Simulation summary

crystal & system & functional & remark & result \\
\hline
InGaZnO4 (amorphous, low density, 5.24 g/cm³) & O atom (bonded to 2 In and 1 Ga at 1.88 to 2.14 Å), non-defective cell, melt-quench realization 6 & HSE06 on r²SCAN geometries & such values missed their lab check; a learned potential made the glass; the sign means little, as η is near 1 & ¹⁷O NMR quadrupolar coupling parameter C_Q 4.24 MHz \\
amorphous In-Ga-Zn-O (In:Ga:Zn = 2:1:1) & O atom (bonded to 2 In and 1 Zn; to 3 In and 1 Zn without the defect; 3.14 Å from the defect) at an O vacancy (charge 0; the missing O was bonded to 3 In and 1 Zn; nearest metals Zn at 1.8 Å, In at 1.9 Å, In at 2.1 Å, In at 2.2 Å and In at 3.6 Å) & DFT (r2SCAN) & such values missed their lab check; a learned potential made the glass; includes a lasting rearrangement of the glass & ¹⁷O NMR quadrupolar coupling parameter C_Q 4.65 MHz; electric-field-gradient (EFG) asymmetry η 0.24 \\
amorphous indium-gallium oxide (3:1 In:Ga) & O atom (bonded to 4 In; 3.38 Å from the defect) at an O vacancy holding two H (charge +2; as one H on metal and a hydroxyl; the missing O was bonded to 2 In and 2 Ga; nearest metals Ga at 2.0 Å, In at 2.2 Å, Ga at 2.2 Å, In at 2.7 Å and Ga at 3.4 Å) & DFT (r2SCAN) & such values missed their lab check; a learned potential made the glass & ¹⁷O NMR quadrupolar coupling parameter C_Q -1.67 MHz; electric-field-gradient (EFG) asymmetry η 0.20 \\
amorphous In-Ga-Zn oxide (In:Ga:Zn = 4:1:1) & O atom (bonded to 3 In and 1 Zn at 1.92 to 2.24 Å), defect-free, quenched sample 4 & r²SCAN with semicore states & such values missed their lab check; a learned potential made the glass & ¹⁷O NMR quadrupolar coupling parameter C_Q 2.53 MHz \\
amorphous In-Ga-Zn-O (In:Ga:Zn = 2:3:1) & O atom (bonded to 3 In and 1 Ga; to 4 In without the defect; 2.84 Å from the defect) at interstitial H (charge -1; as H on metal; nearest metals Zn at 1.6 Å, Ga at 1.9 Å, Zn at 2.3 Å, Ga at 2.8 Å and Ga at 3.0 Å) & LAK on r²SCAN geometries & such values missed their lab check; a learned potential made the glass; usually not the lowest form at this charge & ¹⁷O NMR quadrupolar coupling parameter C_Q 1.53 MHz \\
amorphous In-Ga-Zn-O (In:Ga:Zn = 2:2:1) & O atom (bonded to 1 In, 1 Ga and 1 Zn; 3.74 Å from the defect) at interstitial H (charge -1; as a hydroxyl; nearest metals In at 2.6 Å, In at 2.6 Å, In at 2.8 Å, Zn at 3.1 Å and In at 3.2 Å) & DFT (r2SCAN) & such values missed their lab check; a learned potential made the glass; metals trap two of the electrons, and in HSE06 such forms are almost never as stable as charge +1; includes a lasting rearrangement of the glass & ¹⁷O NMR quadrupolar coupling parameter C_Q 5.27 MHz; electric-field-gradient (EFG) asymmetry η 0.70 \\
amorphous In-Ga-Zn-O (In:Ga:Zn = 4:2:3) & O atom (bonded to 3 In and 1 Zn; 3.77 Å from the defect) at interstitial H (charge -1; as a hydroxyl; nearest metals Zn at 2.7 Å, Ga at 2.7 Å, Zn at 2.7 Å, In at 2.8 Å and In at 3.0 Å) & HSE06 on r²SCAN geometries & such values missed their lab check; a learned potential made the glass; metals trap two of the electrons, and in HSE06 such forms are almost never as stable as charge +1; includes a lasting rearrangement of the glass & ¹⁷O NMR quadrupolar coupling parameter C_Q 2.27 MHz \\
amorphous gallium-zinc oxide (5:1 Ga:Zn) & O atom (bonded to 3 Ga at 1.84 to 1.88 Å) (the lower in coupling of 2 such), non-defective cell, melt-quench realization 1 & LAK on r²SCAN geometries & such values missed their lab check; a learned potential made the glass & ¹⁷O NMR quadrupolar coupling parameter C_Q 5.00 MHz \\